Calculated properties

In3Ga2P2As3(11-20) surface (space group #160), 8.2 Å slab | HSE06 | ionisation energy 5.46 eV
ordered Ga0.5Al0.5P (space group #31) | PBEsol | mean atomic volume 20.3 Å³/atom
Ga4B2Sb3P3 (space group #1) | r²SCAN (remark: doubtful: the gap is so narrow that the bands may be inverted) | directionally averaged hole effective mass (harmonic mean) 0.185 mₑ
1T'-TaTe2 (space group C2/m), sheet, 2 layers | LDA | E_vac − E_F 5.01 eV